Q: What does r2SCAN+rVV10 give for a surface Si atom (bonded to 4 Ni and Si, and to N of the adsorbate; 0.1 Å above the adsorbate-free surface's top heavy atom) beside reacted SiH(NMe2)3 (split into C6H18N3Si (on Si) and H (on Ni)) on bare, unpassivated NiSi(010) (space group No. 62, Pnma setting, b shortest) (θ = 0.89 nm⁻²) (remark: the thin slab distorts; the surface is metastable, as it has a lower form; other products may be lower)?
A: The smallest bond length d(Si–Ni) is 2.26 Å, the d_max(Si–Ni) is 2.35 Å, the Si-Si bond distance is 2.56 Å and the bond length between surface Si and adsorbate N is 1.97 Å.